DFT results

Pd2NiSiGe3 [Cm] by HSE12s (remark: doubtful: it includes the strain energy of another functional's geometry) => ΔE_mix vs. R-3m Pd2NiGe4 and R-3m Pd2NiSi4 7.536 meV atom⁻¹
Pd4Ni2Si5Ge3 [Cm] by HSE12s (remark: doubtful: it includes the strain energy of another functional's geometry) => ΔE_mix vs. R-3m Pd2NiGe4 and R-3m Pd2NiSi4 7.713 meV atom⁻¹